amorphous SiO₂ with an OH coverage of 4.1 nm⁻², etch step (*O)2Si(OH)2 + HF(g) + H2O(g) → (*O)2SiF(OH) + H2O(g) + H2O(g) (HF replacing OH, with H2O as the proton's relay), one Si at the site coordinated before the step to O at 1.60, 1.63, 1.64 and 1.64 Å, 1.45 nm² simulation cell by ωB97M-V//r2SCAN+rVV10 (remark: not checked against measurements; one patch of a glass that a learned potential made; one site of one small amorphous model; the surface is metastable, as it has a lower form) -> total adsorption energy of both molecules before reaction, negative if bound -1.28 eV, overall reaction energy, separated reactants to separated products -0.24 eV, best-site net reaction energy including product desorption, relative to the separated reactants -0.29 eV, energy of reaction from the isolated reactants to the adsorbed products, without desorption -1.09 eV, energy change on desorption of both gaseous products 0.85 eV
zinc-blende SiGe in F4̄3m, vacancy–phosphorus complex (VSi–PGe), an ordered alloy, charge 0, spin 1/2, about Cs symmetry, nucleus: Si with 4 Ge at 2.40 to 2.41 Å, 6.1 Å from the atom with the most spin, mean of 2 alike by HSE06 (remark: the isotropic part lacks core polarization) -> A_iso(²⁹Si) -11.7 MHz, anisotropic part b of the silicon-29 hyperfine interaction (where A∥ = a + 2b) -2.40 MHz
β-Si3N4(0001) with 6.0 OH and 6.0 NH per nm², reaction O-H* + Ru(dmpd)2 → O-Ru(dmpd)* + Hdmpd (Ru(dmpd)2 = bis(2,4-dimethylpentadienyl)ruthenium), 1.50 nm² cell, gas at 10 Pa by transition-state theory on rev-vdW-DF2//r2SCAN+rVV10 (remark: this method missed its lab check on sticking probabilities; a lower path may exist; the saddle may be that of another motion; the slab has a lower form) -> activation energy of the reaction from the adsorbed state, from the local Arrhenius slope at 250 °C 0.98 eV, log10(k/s⁻¹) from the adsorbed state at 250 °C 3.4, log10(k_−1/s⁻¹) for the reverse step at 250 °C 9.0, log10 of the reaction probability at 250 °C -8.2
aqueous-phase scission by OH⁻ of the Si–O linkage in the Si(OH)₃–OB(OH)₃⁻ cluster representing borosilicate glass, microsolvated by 3 extra waters, 1 mol/L etchant, associative route, not the most favorable path found by PBE0-D3(BJ)/SMD//B3LYP-D4 (remark: this method missed its lab check; continuum solvation is poor at so high a charge) -> activation free energy at 25 °C (largest rise from the reactants or any earlier minimum) 72.0 kJ/mol
Ga in place of one Mo atom 2.4 Å below the Si-terminated Mo3Si(110) surface by r2SCAN+rVV10 on rescaled rev-vdW-DF2 geometries (remark: the same calculation in rev-vdW-DF2 missed its lab check on pure metals) -> E_form(Ga_Mo) with respect to GaH₃(g) − 3/2 H₂(g) and solid Mo -0.15 eV, impurity segregation energy, E(this site) − E(same site type 4.1 Å deep) -0.12 eV
loss of one H atom from adsorbed CH₃CCH to the surface, forming CH₂CCH* and H*, on Si-terminated CoSi₂(111) by rev-vdW-DF2 (remark: not checked against measurements) -> Δ_rE for separately adsorbed species 0.61 eV
SiClI* → SiCl* + I* on Si-terminated TiSi(210) (b < c < a) by rev-vdW-DF2 (remark: not checked against measurements) -> Δ_rE for separately adsorbed species 0.09 eV
4H-silicon carbide in P6₃mc, hydrogen–carbon complex (Hᵢ–Cᵢ), 4H polytype, charge 0, spin 1/2, about Cs symmetry, nucleus: Si with 4 C at 1.78 to 1.90 Å, 1.78 Å from the atom with the most spin by HSE06 (remark: the isotropic part lacks core polarization) -> smallest-magnitude principal value of the ²⁹Si hyperfine tensor 27.2 MHz, ²⁹Si principal hyperfine coupling constant (intermediate in magnitude) 30.7 MHz, ²⁹Si principal hyperfine coupling constant of largest magnitude 33.3 MHz